Calculated properties

Compound  Symmetry  Theory  Result
monoclinic ZrSiAs2  Pm, #6  DFT-HSE06  theoretical energy band gap 0.0 eV
monoclinic Zn2CoCl6  C2/c, #15  r²SCAN+U+rVV10  V/N 25 Å³ per atom
monoclinic PdPt2B2  Cc, #9  DFT-r2SCAN  C44 81.5 GPa; C55 85.6 GPa; C66 105 GPa; C15 54.0 GPa; C25 -6.7 GPa; C35 -20.3 GPa
orthorhombic Sr2Mn2O4Te  Pnma, #62  DFT-r2SCAN  net magnetic moment μ 0.0 μB/atom
trigonal RhPd  P3m1, #156  DFT-r2SCAN  width of the hyperbolic frequency range 0.00 eV; mean imaginary part of the interband dielectric function from 800 to 2500 nm 92
monoclinic Rb2VI5  Cm, #8  r²SCAN+U+rVV10  closest V–I contact distance 2.57 angstrom; closest Rb–I contact distance 3.73 angstrom
tetragonal Ba2Zn4In3Sn  P-4m2, #115  DFT-r2SCAN  reflectance at a wavelength of 450 nm 56 %; reflectance at a wavelength of 550 nm 54 %; reflectance at a wavelength of 633 nm 56 %; reflectance at a wavelength of 650 nm 56 %
tetragonal Zr2VZnN  P4/mmm, #123  DFT-r2SCAN  Bader volume averaged over Zr sites 15.4 Å^3; Bader volume averaged over V sites 14.0 Å^3; Bader volume averaged over Zn sites 22.2 Å^3; Bader volume averaged over N sites 11.6 Å^3
tetragonal Ba2Ag4Zn3In  P-4m2, #115  DFT-r2SCAN  V/N 24 Å³ per atom
tetragonal Sr2AgIn7  P-4m2, #115  DFT-r2SCAN  unscreened free-electron (Drude) plasma energy 4.27 eV; minimum principal-axis bare plasma energy ħω_p,min 2.08 eV; lowest plasmon energy 10.92 eV; quasi-static Q_LSPR (−ε1/ε2) at 633 nm 0.18; solar energy absorption of an opaque layer 38 %; visible transmittance T_vis at a film thickness of 10 nm 19 %
AlB2-type TiB2  P6/mmm  DFT-r2SCAN  plasma frequency 3.69 eV; root-mean-square Fermi velocity 5.78 ×10⁵ m/s; ρ0λ product 23.0 ×10⁻¹⁶ Ω m²; plasma frequency along the direction where it is lowest 3.59 eV; maximum plasma frequency 3.74 eV; product of bulk resistivity and mean free path (ρ0λ) along the optimal axis 21.6 ×10⁻¹⁶ Ω m²
3R β-copper(I) thiocyanate  -  r²SCAN + SOC  valence-band spin splitting Δv 0.00 meV; energy separation of the spin-split conduction bands 14 meV